Calculated properties

| Formula | Symmetry | Case | Functional | Remark | Result | experiment |
|---|---|---|---|---|---|---|
| Fe2Si3 | P-4c2 | - | r2SCAN | - | enthalpy of formation -0.17 eV per atom | - |
| Mg4B4O | P-3m1 | - | r2SCAN | - | calculated electronic band gap 0.00 eV | - |
| CaCo₂O₄ | P2/m, no. 10 | - | r2SCAN+rVV10 | - | modulus of rigidity 98 GPa; Young's modulus 247 GPa | - |
| VWIr6 | P-6m2 | - | r2SCAN | - | atomic volume 14.1 Å3/atom | - |
| Bi₂CdSnS₅ | P3m1, no. 156 | - | r2SCAN with the gap of HSE06, with independent particles | - | film k at 365 nm 2.54; refractive index n of the film at 365 nm 4.33 | - |
| Na₂MgTe₂ | Cmc2₁, no. 36 | - | r2SCAN | - | K_0 21 GPa | - |
| AuGeSiP₃ | Cc, no. 9 | - | r2SCAN+rVV10 | - | atomic volume 19.6 Å3/atom | - |
| PdGe₂ | Fm-3m, no. 225 | - | r2SCAN | - | enthalpy of formation -0.13 eV per atom | - |
| BaSr₃In₆Ga₂Ge₁₅ | R3, no. 146 | (21-31)-oriented surface | r2SCAN | perhaps lowered by a distortion | surface energy σ 0.70 J m-2 | - |
| Gd₂O₂Te | I4/mmm, no. 139 | temperature: 300 | Boltzmann equation in PET-OMat, on a structure that the potential relaxed and DFT didn't | - | mean LTC at room temperature (phonon Boltzmann equation, machine-learned force field) 9.01 W/(m·K); lattice thermal conductivity (LTC) along the highest-LTC direction, MLFF-based BTE, 300 K 11.62 W/(m·K); smallest eigenvalue of κ_lat (ML potential, phonon BTE, T = 300 K) 3.80 W/(m·K); ratio of largest to smallest principal lattice thermal conductivity at room temperature from the phonon Boltzmann equation with a machine-learnt potential 3.06; isotropic average of κ_l at room temperature in the absence of isotopic disorder (MLFF-based Boltzmann transport calculation) 9.22 W/(m·K); mean relative phonon linewidth at room temperature (BTE, machine-learning potential) 1.26 % | - |
| Re7Ir | P63/mmc | - | r2SCAN | - | total magnetic moment per atom 0.00 Bohr magnetons per atom | - |
| GaN | P6₃cm, no. 185 | - | HSE06 | - | calculated minimum direct energy gap 2.82 eV | GaN (P63mc): band gap 3.39 eV (bulk) |